Calculated properties

r2SCAN run on BaCuP (Pnma) finished: formation energy = -0.81 eV atom⁻¹
G0W0 with spin-orbit coupling run on Ca2Be2As2S (R-3m) finished: calculated E_gap = 1.90 eV
r2SCAN run on NiV₄S₈ (C2/m), neutral Va_V, V-rich finished: defect formation energy = 4.20 eV
r²SCAN+rVV10 run on Li₃GaF₆ (Ia-3) finished: bulk modulus B_0 = 65 GPa
r²SCAN+rVV10 run on RbCu(OH)4 (C2/m) finished: density = 3.35 g/cm3, energy relative to competing phases = 9 meV atom⁻¹, cohesive energy E_c = 3.69 eV atom⁻¹
PBEsol run on Li₄Ta₃W₄Re₃N₁₆ (Amm2) finished: net spin moment = 0.00 μB/atom
r2SCAN run on (110)-oriented YHfAg₆ surface (P4mm) finished: work function Φ = 4.00 eV
r²SCAN+U run on La₂CoSnO₆ (P2₁/c) finished: cell volume per atom = 13.1 Å³ per atom
HSE06 run on BiV₃O₉ (P2₁) finished: calculated minimum direct band gap = 3.94 eV, calculated band gap with SOC = 3.74 eV
G0W0@r²SCAN (with r²SCAN's spin-orbit coupling added) run on pyrite-type MgTe₂ (Pa-3) finished: calculated lowest direct energy gap at the G0W0 level including spin–orbit interaction = 2.08 eV, calculated minimum direct gap minus fundamental gap from G0W0 with spin-orbit coupling = 0.00 eV
r2SCAN run on Ag4Hg4V3O12(AsO4) (P2) finished: G-modulus = 13 GPa, Young's modulus (Y) = 35 GPa
r2SCAN run on Hf₂Pd₄Pt₉ (Cmmm) finished: net spin moment = 0.00 μB/atom
optB86b-vdW run on LaY2O3(OH)Se (R-3m) finished: density = 5.42 g/cm3, energy relative to competing phases = 44 meV atom⁻¹
PBEsol run on ScNi₄Si (Cmmm) finished: formation energy = -0.63 eV atom⁻¹
r²SCAN+rVV10 run on Zn4In3Ge4Te12 (P3m1) finished: calculated E_gap = 0.00 eV
r²SCAN+rVV10 run on (10-13)-oriented GeW₁₈S₃₅ surface (P3m1) (remark: may be polar) finished: surface formation energy = 0.85 J/m²